Calculated properties

DFT (r2SCAN) gives hexagonal EuTa2WS6 in P-6 (remark: the magnetic order is undecided) a site magnetic moment (max.) of 6.81 μ_B, a saturation magnetization of 0.39 T and an energetic preference for ferromagnetism over the lowest-lying alternative ordering of 1 meV per magnetic atom.
Experiment gives FeCo9 (Fm-3m) a saturation magnetisation of 2.011 T. DFT (r2SCAN) predicts that tetragonal FeCo9 in P4/m has a site magnetic moment (max.) of 2.94 μ_B, a saturation magnetization of 2.06 T, a Fermi-level spin polarization magnitude of 62 % and an energetic preference for ferromagnetism over the lowest-lying alternative ordering of 149 meV per magnetic atom.
r2SCAN+U gives monoclinic Na2Ni5O10 in C2/m (remark: the magnetic order is undecided) a site magnetic moment (max.) of 0.95 μ_B, a saturation magnetization of 0.12 T and an energetic preference for ferromagnetism over the lowest-lying alternative ordering of 0.0 meV per magnetic atom.
DFT (r2SCAN) predicts that CeFeCo3Cu in P-6m2 has a site magnetic moment (max.) of 2.71 μ_B, a saturation magnetization of 0.81 T and a Fermi-level spin polarization magnitude of 67 %.